First-principles data

| compound | symmetry | case | theory | single-axis r.m.s. vibration amplitude of barium at 298 K calculated with the PBEsol functional [angstrom] |
|---|---|---|---|---|
| BaMg2Sb2 | No. 139 | element: Ba | PBEsol, harmonic | 0.149 |